Within LDA, orthorhombic iron selenide (Cmme, No. 67) (-1.5% strain applied along the [010] axis) is found to have a magnetization M of 0.00 Bohr magnetons per atom. hexagonal Fe6GaSn (P-6m2, No. 187) was studied in GGA-PBEsol, where its magnetization M equals 1.60 Bohr magnetons per atom. rhombohedral BiMn2O6Sc (R3, No. 146) ((0001)-plane biaxial strain: -2.4%, cell clamped out of plane) was studied in HSE, where its magnetization M equals 0.80 Bohr magnetons per atom. Within GGA-PBE, CrMoO6 (P4/mmm) (remark: doubtful) is found to have a magnetization M of 0.04 Bohr magnetons per atom.